Simulation summary

With LAK on r2SCAN geometries, we obtain for an O atom (bonded to 3 In and 1 Zn; 2.50 Å from the defect) at an O vacancy (charge +2; the missing O was bonded to 2 In and 1 Ga; nearest metals In at 2.6 Å, In at 2.6 Å, Zn at 2.8 Å, In at 2.9 Å and Ga at 3.1 Å) in a-InGaZnO4 cooled at a rate of 270 × 10¹² K/s (remark: such values missed their lab check; a learned potential made the glass; the sign means little, as η is near 1) a ¹⁷O C_Q of 2.17 MHz.